Computed values

[r²SCAN+rVV10] a free-standing (111) film of 10 cation layers cut from polar orthorhombic (Pca21) ZrO2, polar axis c, with 4 H2O taken up on each face and 1 × (H⁺ taken off on the positive face and H⁺ added on the negative face) per 46 Å² cell (remark: not checked against measurements): ECoN in cation layer 1 (numbered from the positive face of the polarization) = 6.9, ECoN in cation layer 2 (numbered from the positive face of the polarization) = 6.7, ECoN in cation layer 3 (numbered from the positive face of the polarization) = 6.8, ECoN in cation layer 4 (numbered from the positive face of the polarization) = 6.8, ECoN in cation layer 5 (numbered from the positive face of the polarization) = 6.8, ECoN in cation layer 6 (numbered from the positive face of the polarization) = 6.8